Calculated properties

With r2SCAN, we obtain for an O atom (bonded to 2 In and 1 Zn; 3.54 Å from the defect) at interstitial H (charge +1; as a hydroxyl; nearest metals In at 2.6 Å, In at 2.6 Å, Ga at 2.8 Å, Zn at 3.1 Å and In at 3.1 Å) in amorphous InGaZnO4 of low density (5.53 g/cm³) (remark: not checked against measurements; a learned potential made the glass; includes a lasting rearrangement of the glass; without the cell's charged background, about 0.2 eV higher per unit of positive charge; with the core hole its sign may differ) an O 1s XPS binding energy shift (initial-state approximation) referenced to the mean of all O sites in the defect-free film of -0.18 eV and an initial-state O 1s core-level binding energy shift relative to the same atom in the defect-free structure of -0.01 eV.